Calculated properties

[HSE06 (relaxed in HSE06)] O-site Cl dopant in low-density a-InGaZnO₄ (5.24 g/cc), site mean (remark: a learned potential made the glass; not checked against measurements): ΔE for filling V_O with ½Cl₂ (q = 0 → +1, E_F = E_CBM, negative if favorable) = -2.04 eV, ΔE for filling V_O with ½Cl₂ (q = +2 → +1, E_F = E_CBM, negative if favorable) = -2.60 eV